Calculated properties

crystal, system, method, remark, thermochemical threshold at 0 K [eV]
gas-phase dissociative ionization e⁻ + Zr(NH2)(NMe2) → Zr(NH2)⁺ + NMe2 + 2 e⁻, -, B2GP-PLYP-D3(BJ)//ωB97X-D3(BJ), not checked against measurements; a ground state's spin is unsure, 9.87
gas-phase dissociative ionization e⁻ + ZnEt(OEt) → Zn(OEt)⁺ + C2H5 + 2 e⁻, -, r²SCAN-D4//ωB97X-D3(BJ), not checked against measurements, 10.95
gas-phase dissociative ionization e⁻ + Ti(OtBu)2 → Ti(OtBu)⁺ (rearranged) + OtBu + 2 e⁻, -, B2GP-PLYP-D3(BJ)//ωB97X-D3(BJ), not checked against measurements, 11.29
gas-phase dissociative ionization e⁻ + ZnF(acac) → Zn(acac) + F⁺ + 2 e⁻, acac: acetylacetonato, PBE0-D3(BJ)//ωB97X-D3(BJ), not checked against measurements, 22.60
the gas-phase dissociative ionization e⁻ + GeEt2Cl2 → GeEtCl2⁺ + C2H5 + 2 e⁻, -, ωB97M-V//ωB97X-D3(BJ), not checked against measurements, 10.73
gas-phase dissociative ionization e⁻ + AlCl(NMe2) → AlCl⁺ + NMe2 + 2 e⁻, -, PBE0-D3(BJ)//ωB97X-D3(BJ), not checked against measurements, 11.05
electron-induced loss of a singly charged fluorine cation from gas-phase RuF₄ leaving neutral RuF₃ and 2 free electrons, -, ωB97M-V//ωB97X-D3(BJ), not checked against measurements, 20.71
gas-phase ion-pair formation e⁻ + SeHEt → SeH⁻ + C2H5⁺ + e⁻, -, r²SCAN-D4//ωB97X-D3(BJ), not checked against measurements, 8.60